First-principles data

- Se interface diffusion at the Rh(111) ∥ α-Al2O3(0001) CSL interface (Al-terminated), near-coincidence 3:1 cell, rotated through 30°, Al2O3 layer under -2.2% and -2.2% in-plane strain: PBEsol (remark: the same calculation in r2SCAN missed its lab check; an idealized interface; the cell's two interfaces act on each other across the thin layer) relative stability of substitutional Se (energy above the lowest-energy Se state there) 0.00 eV, energy of substitutional Se paired with an Rh-site vacancy, relative to the lowest-energy Se state there 0.45 eV